Calculated properties

orthorhombic ZnCu3 (Pmm2) by DFT-r2SCAN -> volumetric mass density 8.926 g/cm^3, average distance from each atom to its closest neighbor 2.550 angstrom, a 2.567 angstrom, lattice parameter b 4.185 angstrom, lattice parameter c 4.434 angstrom, mean bond length between the Zn site and its 12 nearest neighbours 2.565 angstrom
orthorhombic Zn2MgSe3 (Cmc21) by DFT-r2SCAN -> volumetric mass density 4.535 g/cm^3, average distance from each atom to its closest neighbor 2.476 angstrom, a 12.23 angstrom, lattice parameter b 7.058 angstrom, lattice parameter c 6.652 angstrom, mean bond length between the Se site and its 4 nearest neighbours 2.496 angstrom
trigonal VWC (P-3m1) by DFT-r2SCAN -> volumetric mass density 11.72 g/cm^3, average distance from each atom to its closest neighbor 2.051 angstrom, a 2.975 angstrom, lattice parameter c 9.128 angstrom, mean bond length between the V site and its 3 nearest neighbours 2.016 angstrom
tetragonal CuAgBa2 (P4/mmm) by DFT-r2SCAN -> volumetric mass density 5.780 g/cm^3, average distance from each atom to its closest neighbor 3.440 angstrom, a 3.989 angstrom, lattice parameter c 8.052 angstrom, mean bond length between the Ag site and its 8 nearest neighbours 3.518 angstrom